Calculated properties

a-InGaZnO4 (low density, 4.75 g/cc), O atom (bonded to 2 In and 1 Ga; to 3 In and 1 Ga without the defect; 3.29 Å from the defect) at an O vacancy holding two H (charge +2; as one H on metal and a hydroxyl; the missing O was bonded to 2 In and 1 Ga; nearest metals Ga at 1.7 Å, In at 2.0 Å, In at 2.4 Å, Ga at 3.3 Å and Zn at 3.8 Å); LAK on r2SCAN geometries (remark: such values missed their lab check; a learned potential made the glass); ¹⁷O QCC (C_Q) -3.71 MHz